First-principles data

| Formula | System | Functional | Remark | Result |
|---|---|---|---|---|
| amorphous In-Ga-Zn oxide (In:Ga:Zn = 1:3:6) | 21 Ga atoms, defect-free, quenched sample 6 | HSE06 on r2SCAN geometries | such values missed their lab check; a learned potential made the glass | mean absolute C_Q(⁷¹Ga) (all sites) 19.2 MHz; mean abs(C_Q) of ⁷¹Ga (19 sites, Ga–O CN = 4) 19.6 MHz |
| amorphous mixed oxide of indium, gallium and zinc in the atomic proportions 3:1:1 | 14 Ga atoms, quenched, defect-free, sample ID 6 | r²SCAN | such values missed their lab check; a learned potential made the glass | mean absolute C_Q(⁷¹Ga) (all sites) 15.9 MHz; mean abs(C_Q) of ⁷¹Ga (10 sites, Ga–O CN = 4) 16.1 MHz; mean abs(C_Q) of ⁷¹Ga (4 sites, Ga–O CN = 5) 15.3 MHz |
| amorphous InGaZnO4 (cooled at 3 K/ps) | 24 Ga atoms, defect-free, quenched sample 6 | r²SCAN | such values missed their lab check; a learned potential made the glass | mean absolute C_Q(⁷¹Ga) (all sites) 15.8 MHz; mean abs(C_Q) of ⁷¹Ga (18 sites, Ga–O CN = 4) 16.4 MHz; mean abs(C_Q) of ⁷¹Ga (5 sites, Ga–O CN = 5) 14.1 MHz |
| amorphous In-Ga oxide (In:Ga = 1:1) | 36 Ga atoms, defect-free, quenched sample 6 | HSE06 on r2SCAN geometries | such values missed their lab check; a learned potential made the glass | mean absolute C_Q(⁷¹Ga) (all sites) 18.2 MHz; mean abs(C_Q) of ⁷¹Ga (17 sites, Ga–O CN = 4) 17.6 MHz; mean abs(C_Q) of ⁷¹Ga (17 sites, Ga–O CN = 5) 18.6 MHz |